Crystal, Symmetry, Case, Theory, Remark, Result
tetragonal BTO, -, Fe_{Ti} defect, r2SCAN with HSE06 band edges, the perfect host is probably unstable at 0 K; a charge may not be stable; this method missed its lab check on levels, zero-phonon energy for electron capture at a centre of charge 0 2.15 eV; Franck-Condon shift dFC for capture of an electron by a center of charge 0 1.29 eV; average phonon energy for electron capture in charge state 0 69 meV; lower limit of the Huang-Rhys parameter for electron capture at q = 0 18.7; classical ΔEb for nonradiative electron capture at charge 0 0.14 eV; photoluminescence linewidth at 300 K for recombination of a conduction-band electron with the defect in charge state 0 0.75 eV
YAG (yttrium aluminum garnet), Ia-3d, Ru_{i} defect, r2SCAN with HSE06 band edges, a lower state may be missing; an unsure finite-size correction, zero-phonon energy for electron capture at a centre of charge +3 3.71 eV; Franck-Condon shift dFC for capture of an electron by a center of charge +3 0.96 eV; average phonon energy for electron capture in charge state +3 76 meV; lower limit of the Huang-Rhys parameter for electron capture at q = +3 12.7; classical ΔEb for nonradiative electron capture at charge +3 1.98 eV; photoluminescence linewidth at 300 K for recombination of a conduction-band electron with the defect in charge state +3 0.67 eV